1. YS2(010) slab (C2/m), 4.3-Å-thick slab: PBEsol conduction band minimum below the vacuum level 3.39 eV
2. IrHfGe(100) slab (Pnma), 6.5-Å-thick slab: r2SCAN work function Φ 3.18 eV
3. Co2TeO3Cl2, Se substituting for O (site 2 of 2) in a sheet, 1 in 12: PBEsol conduction band minimum below the vacuum level 5.86 eV
4. blue gold (In2Au), (311) slab, 5.9-Å-thick slab: HSE06 (remark: doubtful: it includes the strain energy of another functional's geometry) surface energy γ 0.79 J/m^2
5. TiMo2GaC2 (P63/mmc), neutral Ga-on-C antisite, 48-atom cell: r2SCAN+SOC N(E) within ~0.4 eV of E_F 0.400 states/eV per atom
6. RuWO5 (Amm2), P substituting for O (next to 2 Ru and 1 W), 1 in 20: HSE06 ΔE_sub 3.85 eV
7. Ti5Ge3O (P63/mcm), neutral Ge vacancy, 36-atom cell, from the pure elements: MACE-MPA-0 (machine-learned potential) formation energy E_f 3.09 eV
8. WSi5C5N (P1), close pair: r2SCAN-L (remark: doubtful: it includes the strain energy of another functional's geometry) defect–defect interaction energy (negative if attractive) 0.004 eV
9. GaAlHgSe2 (C2/m): PBE0+SOC (remark: doubtful: it relaxed to a cell whose proportions differ from the given one's by over 8%) computed band gap E_g 2.87 eV
10. NbTiSc2Ge2(001) slab (P-4m2), 7.3-Å-thick slab: LDA (remark: doubtful: it includes the strain energy of another functional's geometry) surface energy γ 1.14 J/m^2
11. hexagonal LiKSO4, neutral Li vacancy, 42-atom simulation cell, with respect to the elemental phases: vdW-DF-C09 (remark: doubtful: it includes the strain energy of another functional's geometry) formation energy E_f 5.38 eV
12. Fe3Zr2Ge (P6_3/mmc): mBEEF N(E) within ~0.4 eV of E_F 0.508 states/eV per atom, near-E_F spin polarization -10.06 %, largest local magnetic moment (spin contribution) 2.211 μ_B
13. Sn3ZnAu3 (R-3): PBEsol volume per atom 22.3 Å³/atom
14. PtTa(001) slab (Pmma), 9.9-Å-thick slab: HSE06 work function Φ 3.90 eV
15. A15 PbNb3: PET-OMat-S (machine-learned potential) max. Γ phonon freq. (computed cell) 169.6 cm-1
16. Pd2Y3 (R-3): optB88-vdW N(E) within ~0.4 eV of E_F 1.021 states/eV per atom
17. RbKSb2S4 (C2), neutral S interstitial, 32-atom cell: PBEsol+D3 computed largest spacing between adjacent energy levels near the Fermi level 1.084 eV, computed ε(lowest unoccupied) − ε(highest occupied) 1.084 eV
18. Cu3Au-type InNi3(311) slab, 5.6-Å-thick slab: PET-OMat-S (machine-learned potential) surface energy γ 1.65 J/m^2
19. Co8HfMg3 (P3m1), neutral Mg-on-Co antisite (site 4 of 4), 36-atom simulation cell, with respect to the elemental phases: AM05 (remark: doubtful: it includes the strain energy of another functional's geometry) formation energy E_f 1.26 eV
20. Na2KP(110) slab (Fm-3m), 7.6-Å-thick slab: HSE06 ionization potential 3.30 eV
21. ScPtGe (Pnma), neutral Sc interstitial, 24-atom cell: optB88-vdW (remark: doubtful: the cell, or its vacuum, may be too small for this result) N(E) within ~0.4 eV of E_F 0.412 states/eV per atom
22. GeAl2O4 (Ama2), neutral Ge vacancy, supercell of 42 atoms: DD-r2SCANH computed ε(lowest unoccupied) − ε(highest occupied) 3.513 eV, net spin magnetization integrated over the cell 0.000 μ_B, largest local magnetic moment (spin contribution) 0.184 μ_B
23. K2AgVCl6 (P-3m1): r2SCAN lattice parameter a 6.947 angstrom, unit-cell edge length c 6.586 angstrom, density 2.713 g/cm3, mean NN distance 2.605 angstrom, separation of the closest pair of atoms 2.396 angstrom
24. GaInTeS (Ima2): r2SCAN mean interatomic distance between sulfur and its 2 nearest neighbouring atoms 2.297 angstrom